Formula & Space group & System & Method & Remark & Result \\
\hline
wurtzite-type ZnO with beryllium substituted on 25% of the cation sites & - & uniform switching path through layered-hexagonal, (0001) film, ε_biax = -1%, one quasirandom Zn₃₆Be₁₂O₄₈ cell & HSE06 on r2SCAN+rVV10 geometries & not checked against measurements & polarization switching barrier 254.1 meV per formula unit \\
a-Si₃N₄ surface at coverages of 4.3 nm⁻² for NH₂ and 4.3 nm⁻² for NH & - & etch step (*N)3Si(NH2) + HF(g) + H2O(g) → (*N)2SiF(NH2) + *NH + H2O(g) (HF breaking the Si-N back bond, with H2O as the proton's relay), Si site, reactant r(Si-N) = 1.73, 1.73, 1.79, 1.79 Å, rupture of the 1.79 Å bond, A_cell = 1.16 nm² & RPBE//r2SCAN+rVV10 & not checked against measurements; one patch of a glass that a learned potential made; one site of one small amorphous model; the product has a lower form; the surface is metastable, as it has a lower form & net energy change from separated reactants to separated products at the best site located -1.66 eV \\
amorphous In-Ga oxide (In:Ga = 2:1) & - & O atom (bonded to 2 In and 1 Ga; 3.14 Å from the defect) at interstitial H (charge +1; as a hydroxyl; nearest metals In at 2.5 Å, In at 2.6 Å, In at 2.8 Å, Ga at 2.8 Å and In at 3.1 Å) & HSE06 on r2SCAN geometries & such values missed their lab check; a learned potential made the glass & NQCC C_Q for ¹⁷O 4.15 MHz \\
MoCl₅⁻ formation by dissociative electron attachment to gas-phase MoCl₅(hmds), with neutral hmds as co-fragment & - & hmds: bis(trimethylsilyl)amido & B2GP-PLYP-D3(BJ)//ωB97X-D3(BJ) & not checked against measurements; the double hybrid and the other functionals disagree & 0 K thermochemical limit for the reaction -1.82 eV \\
clean NiSi(010) surface (indexed in Pnma with b as the shortest axis) & - & surface Ni atom (bonded to 4 Si, and to S of the adsorbate; 0.2 Å above the adsorbate-free surface's top heavy atom) beside reacted SF4 (split into F2S (on Ni) and 2 × F (on Si)), 0.89 nm⁻² coverage & RPBE ΔSCF on r2SCAN+rVV10 geometries & its lab check passed, but had no case like this; the thin slab distorts; the surface is metastable, as it has a lower form; other products may be lower & Ni 2p3/2 CLS relative to the substrate component -0.19 eV \\
amorphous indium gallium zinc oxide with an atomic ratio of In:Ga:Zn = 1:4:1 & - & Ga atom (with a share of the trapped electrons; neighbours O at 1.86, 1.93 and 2.08 Å; nearest metal Ga at 2.42 Å; 3.12 Å from the defect) at an O vacancy holding one H (charge -1; as H on metal; the missing O was bonded to 2 Ga; nearest metals Ga at 1.9 Å, Ga at 2.3 Å, Zn at 2.6 Å, Ga at 2.9 Å and Zn at 3.0 Å) & HSE06 on r2SCAN geometries & such values missed their lab check; a learned potential made the glass; metals trap two of the electrons, and in HSE06 such forms are almost never as stable as charge +1 & ⁷¹Ga QCC (C_Q) 36.3 MHz; electric field gradient asymmetry parameter 0.36 \\
H-terminated 4H-SiC(0001̄) (one H per top C atom) after adsorption of 2.0 O per nm² & - & removal of one surface atom as SiO(g), surface area of 0.98 nm² per cell & HSE06//r2SCAN+rVV10 & not checked against measurements; a rebuilt layer, which a real surface needn't reach; an upper bound; on the hexagonally stacked one of this polytype's two terraces & energy cost of removal at the easiest site found, with any ligands abstracted from the surface 4.73 eV \\
the reaction Rh(MeCp)(chd)* → Rh(cyclo[C(CH2)CHCHCHCH])(chd)* + H* on Rh(211) precovered with 7.9 O per nm² & - & 1.78 nm² cell, chd: 1,3-cyclohexadiene & harmonic transition-state theory on rev-vdW-DF2 & this method missed its lab check on clean surfaces' barriers; the layer rearranges into a higher form than its reference, and a lower one may exist; an adsorbate's ring lies on the surface, and has nearly left its metal; may be too fast, as any rise to the separated fragments isn't counted & log10 of the forward rate constant in s⁻¹ at 200 °C 7.2; log10 of the forward rate constant in s⁻¹ at 300 °C 8.2; log10 of the forward rate constant in s⁻¹ at 400 °C 8.9 \\
Cl₂ on clean In₀.₅Ga₀.₅As(110) & - & not dissociated, surface concentration 0.69E14 cm-2 & HSE06-D3//r2SCAN+rVV10 & the same calculation in r2SCAN+rVV10 missed its lab check; the alloy is an ordered stand-in; at best metastable, as a reacted form is lower in r2SCAN+rVV10 & adsorption energy E_ads (negative = exothermic) -0.54 eV \\
W & Im-3m & adsorbed atomic C on the (110) surface, unreconstructed, with the step along [1-11], on the vicinal (5 4 -1) surface with terraces 11.6 Å wide, one C per 8.2 Å of step, with C at the step, bonded to 1 W of the step's edge, 1 W of the terrace and 2 W of the step's foot & PBEsol & not checked against measurements & relative energy ΔE with respect to the most favorable terrace site 0.15 eV \\
a 4-layer stack of GaSe in AbbA BccB CbbC AccA stacking & - & sites lettered from the bottom, anions in capitals & rev-vdW-DF2 & not checked against measurements & VBM relative to the vacuum level above -5.417 eV; conduction band edge with respect to the vacuum level above the slab -4.391 eV \\
hydroxylated (101) face of α-cristobalite SiO₂ with 4.9 OH nm⁻² present as single silanols & - & band of the Si-O stretch of OH bonded to Si (mixed with the bend of OH bonded to Si; motion of the slab's own bonds; the lower in wavenumber of 2 such; one mode per cell) at the reacting site after the step O-SiMe3* + BCl3 → O-BCl2* + SiMe3Cl (earlier: SiMe3(NMe2) binds at O-H and loses NMe2 as HNMe2), in-plane cell area of 1.6 nm² & rev-vdW-DF2 & such values missed their lab check in r2SCAN+rVV10; the product may have lower forms & ν̃_harm 863 cm^-1 \\
Si₂N₂O in the amorphous state & - & reaction Si-O + H2S → Si-SH + H-O of one molecule with one Si-O bond, at one 1.63 Å bond picked for a low transition state and for a low product, with the attacked Si bonded to 3 O and 1 N, and the leaving O to 2 Si at an angle of 120° to the bond, in the product & r2SCAN+rVV10 & a learned potential made the glass; the attacked bond doesn't fully break & Bader charge on the attacked Si atom 3.10 e; Bader effective charge of the departing O atom -1.58 e; QTAIM charge of the molecule's S atom -0.61 e; Bader charge on the transferred H atom 0.68 e \\
gaseous Zr(NMe2)3(O2CH) & - & name: tris(dimethylamido)(formato)zirconium & G0W0@ωB97X-D3(BJ)//ωB97X-D3(BJ) & not checked against measurements & ionization energy of occupied level 19, counted from the highest, degenerate levels grouped 22.7 eV; ionization energy of occupied level 20, counted from the highest, degenerate levels grouped 26.9 eV; ionization energy of occupied level 21, counted from the highest, degenerate levels grouped 30.2 eV; ionization energy of occupied level 22, counted from the highest, degenerate levels grouped 33.0 eV; ionization energy of occupied level 23, counted from the highest, degenerate levels grouped 36.2 eV \\
Si2Cl6 adsorbed on Si-terminated IrSi(011) (axes b < a < c) precovered with 3.8 PF3 per nm² & - & in-plane cell area 1.57 nm² & r2SCAN+rVV10//rev-vdW-DF2 & the same calculation in rev-vdW-DF2 missed its lab check on clean surfaces & E_ads (negative if bound) -0.62 eV; ΔΔE_ads vs. clean surface (positive = weaker binding) 0.04 eV \\
rutile tin dioxide & P4₂/mnm & complex formed by Ga incorporated on the Sn sublattice and In incorporated on the Sn sublattice, ground-state configuration in each charge state & DD-r2SCAN & not checked against measurements & relaxation volume (charge state -1, electron reservoir at the VBM) 1.2 Å³; relaxation volume in charge state -1 with the Fermi level at the conduction band minimum -7.4 Å³ \\
a single Sb adatom at an A step (with a square microfacet) of Ni(111) & - & - & transition-state theory on r2SCAN+rVV10 with RPBE's prefactor & this method missed its lab check on barriers & jump rate per path over the step edge to the lower terrace at 25 °C 340 s⁻¹; jump rate per path over the step edge to the lower terrace at 100 °C 29000 s⁻¹; jump rate per path over the step edge to the lower terrace at 250 °C 4.7e+06 s⁻¹; jump rate per path over the step edge to the lower terrace at 400 °C 7.9e+07 s⁻¹ \\
Ga_Zn-doped Zn₂SnO₄ (P₄₁₂₂) at 3.12% Zn-site occupancy, 7.7×10²⁰ cm⁻³ & - & neutral dopant in a periodic supercell, site coordinated by 6 O, undoped r2SCAN lattice parameters, site symmetry 2, without SOC & LAK on r2SCAN geometries & not checked against measurements; another form is close in energy, and other methods may prefer it & electron–dopant scattering potential (rms matrix element × cell volume) for states 0.63 Å⁻¹ apart and 1.11 eV from the band edge 48 eV Å³ \\
bixbyite indium oxide & - & complex formed by N incorporated on the O sublattice and Zn incorporated on the In sublattice, charge -1, spin 1/2, on the In site with 6 O at a mean 2.19 Å, about C1 symmetry, nucleus: In with 5 O at 2.15 to 2.28 Å and 1 N at 2.16 Å, 2.16 Å from the atom with the most spin & DD-PBE0 on HSE06 geometries & - & C_Q(¹¹⁵In) -122 MHz; N↑ − N↓ in the atom's Voronoi cell -0.005 electrons \\
Ir(hfac)(CO)2 adsorbed on Ir(211) precovered with 2.2 Si per nm² & - & 1.82 nm² cell, hfac: hexafluoroacetylacetonate & rev-vdW-DF2 & - & maximum C–O bond distance in the adsorbate 1.35 Å; longest C-C bond length in the adsorbate 1.55 Å; adsorbate Ir–O bond length 2.17 Å; maximum C–F bond distance in the adsorbate 1.36 Å \\
ZB Al₀.₆₇Sc₀.₃₃N:Si,C (2.08% of cations replaced by Si, 2.08% of anions by C) & - & stress-free, Al₃₁Sc₁₆SiCN₄₇ SQS supercell, one configuration & r2SCAN+rVV10 & - & cell volume divided by the number of cation sites 23.25 Å³ \\
amorphous gallium-zinc oxide (1:5 Ga:Zn) & - & O atom (bonded to 1 Ga and 3 Zn; 3.61 Å from the defect) at an O vacancy holding two H (charge +2; as one H on metal and a hydroxyl; the missing O was bonded to 1 Ga and 3 Zn; nearest metals Ga at 1.7 Å, Zn at 2.1 Å, Zn at 2.1 Å, Zn at 2.3 Å and Zn at 3.4 Å) & LAK on r2SCAN geometries & such values missed their lab check; a learned potential made the glass & NQCC C_Q for ¹⁷O 1.52 MHz \\
amorphous indium-zinc oxide (1:3 In:Zn) & - & O atom (bonded to 3 In and 2 Zn; to 3 In and 1 Zn without the defect; 3.08 Å from the defect) at interstitial H (charge -1; as a hydroxyl; nearest metals In at 2.6 Å, Zn at 2.7 Å, In at 2.7 Å, Zn at 2.9 Å and Zn at 2.9 Å) & LAK on r2SCAN geometries & such values missed their lab check; a learned potential made the glass; it may ionize in a larger cell; metals trap two of the electrons, and in HSE06 such forms are almost never as stable as charge +1; includes a lasting rearrangement of the glass; the sign means little, as η is near 1 & NQCC C_Q for ¹⁷O -1.28 MHz \\
hydroxylated α-Al₂O₃(0001) with a bridging OH density of 15.3 nm⁻² & - & band of the O-H stretch of weakly hydrogen-bonded OH bonded to two Al (the highest in wavenumber of 3 such; 2 modes per cell) at the reacting site after the step Ru(dmbd)(CO)3 → Ru(dmbd)(CO)2* + CO (dmbd = 2,3-dimethylbutadiene), in-plane cell area of 1.4 nm² & PBEsol & such values missed their lab check in r2SCAN+rVV10; the product may have lower forms & intensity-weighted average harmonic wavenumber 3733 cm^-1 \\